CsCl-type CoFe, substitutional Sc on the Co site, x_Sc = 6.25% by DFT (r2SCAN) → a 2.857 angstrom, mean distance between the dopant and its 8 nearest neighbours 2.553 angstrom, volume change per atom 1.949 %
LaNi₄Si₂ (101) surface [I4/mcm], t_film = 10.3 Å by r²SCAN+rVV10 → DOS near E_F (about ±0.2 eV) 0.673 states/eV per atom
CaBi2O4 [C2/m], (110) surface, 13.3 Å film by vdW-DF-C09 → electron affinity (EA) 3.72 eV
CaAg2Ge2 [I4/mmm], (100) surface, 4.3 Å film by DFT-PBEsol → work function 3.96 eV
InGa₅Te₃Se₃ [Cm], isolated sheet, thickness of 2 layers by HISS → computed minimum vertical band gap 2.453 eV
Ti₂WRu (110) surface [P4/mmm], t_film = 8.7 Å by optB88-vdW → DOS near E_F (about ±0.2 eV) 1.253 states/eV per atom
Nb₅Mo [Cmmm] by PBEsol+DMFT → largest paramagnetic-state d-shell local moment at long times 0.132 μ_B, largest instantaneous d-electron local moment 1.748 μ_B, quasiparticle mass enhancement 1.105
Ta₂Rh₃ [Fdd2], neutral Rh vacancy (site 1 of 2), 30-atom simulation cell by DFT-PBEsol → DOS near E_F (about ±0.4 eV) 0.697 states/eV per atom
NiTa2O6 [P42/mnm], Mn substituting for Ni, 1 in 4 by DFT (r2SCAN) → a 4.738 angstrom, cell length c 9.137 angstrom, mean distance between the dopant and its 6 nearest neighbours 2.134 angstrom, volume change per atom 1.024 %
Nb₉Pd₂₅Au₂ [C2], far configuration by DFT-PBEsol → DOS near E_F (about ±0.4 eV) 0.512 states/eV per atom
Pt4Cu5Ge [P-1], (100) surface, 8.5 Å film by DFT (r2SCAN) → work function 4.90 eV
Ca₂MgPd₂ (100) surface [Immm], t_film = 4.3 Å by vdW-DF-cx → DOS near E_F (about ±0.2 eV) 0.400 states/eV per atom
Hg₂Zn₃SeS₃Te [Pm] by DFT (r2SCAN) → mixing energy relative to Hg₂Zn₃Se₄Te and Hg₂Zn₃S₄Te in the R3m structure -2.036 meV/atom
PdNiAuIn₂ (112̄0) surface [P3m1], t_film = 8.7 Å by DFT (r2SCAN) (remark: doubtful) → DOS near E_F (about ±0.2 eV) 0.505 states/eV per atom
Sc₄Pt₃Ga [R3̄m], substitutional In on the Ga site, 1 out of 4 by PET-OMat-S (machine-learned potential) → substitution energy E_sub 0.51 eV
HgZn₅S₆ [P3m1], neutral antisite Hg on the Zn sublattice (site 4 of 5), pure-element reservoirs, 48-atom supercell by PET-OMAD-S (machine-learned potential) → formation enthalpy 1.40 eV